compound  space group  system  method  remark  result
adatom of silicon on C40 TaSi₂(112̄0) with both Si and Ta in the outermost layer  -  without reconstruction, thermodynamically most stable termination  r²SCAN  this method missed its lab check on pure metals' adatoms; this ideal face wouldn't be stable in equilibrium  diffusion barrier E_m along [001] 1.49 eV; diffusion barrier E_m perpendicular to [001] 1.41 eV
silicon  -  interstitial chromium diffusion, path: the lowest for long-range travel, charge +1  r²SCAN  -  activation barrier for hopping 0.78 eV
diffusion of the Al self-interstitial along the Σ5 (310)[001] symmetric tilt grain boundary in CsCl-type NiAl  -  -  PBEsol  not checked against measurements; a path might leave an antisite behind; may depend on the cell's width  diffusion barrier along [13̄0] 2.58 eV
diamond-cubic Ge  Fd-3m  Ta migration by the interstitial mechanism, path: the lowest for long-range travel, charge +2  PBEsol  -  activation barrier for hopping 1.34 eV
RuAl  Pm-3m  Si migration by the vacancy mechanism, on Al's site, paired with a vacancy of Al  optB86b-vdW on r2SCAN geometries  not checked against measurements; a structure wasn't relaxed in its final electronic state; an upper bound; activation energies built on it missed their lab check  migration energy for three-dimensional diffusion 2.93 eV; peak energy of the highest impurity–vacancy exchange step, measured from the most strongly bound impurity–vacancy pair 2.58 eV
Mo2N  I41/amd  Ti migration by the interstitial mechanism  RPBE on r2SCAN geometries  not checked against measurements; the host's order may not be its lowest; the perfect host can distort, which makes this less sure; the ideal crystal is unstable in this method; a lower, rearranged form of the interstitial may be missing; a lower path may be missing  diffusion barrier along [100] 0.31 eV; migration energy for three-dimensional diffusion 0.58 eV; solution energy at the highest saddle point, relative to bulk Ti 4.63 eV
diffusion of the Ni vacancy along the coincidence interface of Si-terminated NiSi2(111) with Si-terminated 3C-SiC(111)  -  matched at 9:13 surface cells, rotated by 13.9°, SiC strained by 2.9% and 2.9%  PBEsol  the same calculation in r2SCAN missed its lab check; an idealized interface  diffusion barrier along [1̄01] 1.72 eV; diffusion barrier along [12̄1] 1.72 eV; minimum migration barrier over directions, relative to the bulk value -0.42 eV; migration barrier in the easiest direction minus the bulk's, plus the segregation energy -0.92 eV
molybdenum disilicide  I4/mmm  tantalum diffusing by the vacancy mechanism, occupying the Mo lattice site, associated with a missing Mo atom  RPBE on r2SCAN geometries  not checked against measurements; a structure wasn't relaxed in its final electronic state; an upper bound; activation energies built on it missed their lab check  migration barrier within the (001) plane 5.89 eV; E_m (3D), upper bound 8.78 eV; peak energy of the highest impurity–vacancy exchange step, measured from the most strongly bound impurity–vacancy pair 5.45 eV
4H-silicon carbide  -  interstitial iron diffusion, path: the lowest for long-range travel within one plane, charge 0  PBEsol  not checked against measurements  activation barrier for hopping 2.17 eV
iridium dioxide  P4₂/mnm  interstitial copper diffusion  PBEsol on r2SCAN geometries  not checked against measurements; a structure wasn't relaxed in its final electronic state  diffusion barrier along [001] 0.09 eV; migration energy for three-dimensional diffusion 2.75 eV; solution energy at the highest saddle point, relative to bulk Cu 3.20 eV
zirconium disilicide  Cmcm  zirconium self-interstitial (Zrᵢ)  r²SCAN  this method missed its lab check on diffusion in compounds; a lower path may exist  c-axis migration barrier 0.55 eV; activation energy for diffusion along c (formation + migration), stoichiometric crystal at 300 °C 6.82 eV; saddle-point energy relative to the unreconstructed defect, along c 0.55 eV
TiTaN2  I41/amd  Ni migration by the interstitial mechanism, an ordered alloy  optB86b-vdW on r2SCAN geometries  not checked against measurements  diffusion barrier along [100] 0.78 eV; migration energy for three-dimensional diffusion 0.86 eV; solution energy at the highest saddle point, relative to bulk Ni 6.57 eV
molybdenum  -  vacancy-mediated vanadium diffusion on the molybdenum sublattice, path: the lowest for long-range travel  PBEsol  -  activation barrier for hopping 1.40 eV
RuTi  Pm3̄m  copper diffusing by the vacancy mechanism, occupying the Ru lattice site, associated with a missing Ru atom  optB86b-vdW on r2SCAN geometries  not checked against measurements; an upper bound; activation energies built on it missed their lab check  migration energy for three-dimensional diffusion 3.87 eV; peak energy of the highest impurity–vacancy exchange step, measured from the most strongly bound impurity–vacancy pair 3.15 eV
titanium disilicide  Fddd  interstitial magnesium diffusion, cell setting with a < b < c  optB86b-vdW on r2SCAN geometries  not checked against measurements; a lower, disordered structure isn't counted  diffusion barrier along [101] 0.46 eV; migration energy for three-dimensional diffusion 0.86 eV; solution energy at the highest saddle point, relative to bulk Mg 4.18 eV; ΔE (true interstitial − most stable form, on a host atom's site) 0.37 eV; diffusion barrier between interstitial sites, excluding paths that rest on a host atom's site 0.86 eV
CaF2-type cobalt disilicide  -  vacancy-mediated niobium diffusion on the cobalt sublattice, path: the lowest for long-range travel  r²SCAN  not checked against measurements  activation barrier for hopping 2.59 eV
bixbyite indium sesquioxide  Ia3̄  vacancy-mediated iron diffusion on the indium sublattice, path: the lowest for long-range travel, charge -3  PBEsol  not checked against measurements  activation barrier for hopping 1.86 eV
monoclinic hafnium dioxide  P2₁/c  interstitial ruthenium diffusion, path: the lowest for long-range travel within one plane, charge +1  r²SCAN  not checked against measurements  activation barrier for hopping 3.21 eV; activation volume for migration (positive when the barrier increases with pressure) 14.3 Å3
titanium trialuminide  I4/mmm  zinc diffusing by the vacancy mechanism, occupying the Al lattice site, associated with a missing Al atom  PBEsol on r2SCAN geometries  not checked against measurements; an upper bound; activation energies built on it missed their lab check  migration barrier within the (001) plane 1.00 eV; E_m (3D), upper bound 1.44 eV; peak energy of the highest impurity–vacancy exchange step, measured from the most strongly bound impurity–vacancy pair 1.00 eV
Ti2N  P42/mnm  Sn migration by the vacancy mechanism, on Ti's site, paired with a vacancy of Ti  RPBE on r2SCAN geometries  not checked against measurements; activation energies built on it missed their lab check  diffusion barrier along [001] 2.44 eV; E_m (3D), upper bound 2.86 eV; peak energy of the highest impurity–vacancy exchange step, measured from the most strongly bound impurity–vacancy pair 2.40 eV
zinc-blende SiGe  -  interstitial hafnium diffusion, an ordered alloy, path: the lowest for long-range travel, charge +1  PBEsol  a change of spin could lower the barrier; not checked against measurements  activation barrier for hopping 2.10 eV; activation volume for migration (positive when the barrier increases with pressure) 11.8 Å3; rate of change of the diffusion barrier with equibiaxial tensile strain in the (001) plane -74 meV/%; min. dE_m/dε over orientations (uniaxial stress ∥ [110], tensile ε > 0) -62 meV/%; max. dE_m/dε over orientations (uniaxial stress ∥ [110], tensile ε > 0) -9 meV/%
Al vacancy on Al-terminated fluorite AuAl2(111)  -  without reconstruction, thermodynamically most stable termination  PBEsol  the same calculation in r2SCAN missed its lab check on pure metals' adatoms; this ideal face wouldn't be stable in equilibrium  saddle-point energy for migration relative to the initial site 0.91 eV; sum of formation and migration energies for diffusion, stoichiometric composition at 300 °C 1.34 eV
Ti₂AlC  P6₃/mmc  V_Al migration, self-diffusion  RPBE on r2SCAN geometries  not checked against measurements; activation energies built on it missed their lab check  migration barrier within the (001) plane 0.80 eV
diffusion of the Si vacancy along the (011) twin boundary in MnP-type NiSi  -  -  RPBE  not checked against measurements  diffusion barrier along [100] 0.85 eV; diffusion barrier along [011̄] 1.01 eV; minimum migration barrier over directions, relative to the bulk value -0.04 eV; migration barrier in the easiest direction minus the bulk's, plus the segregation energy -0.28 eV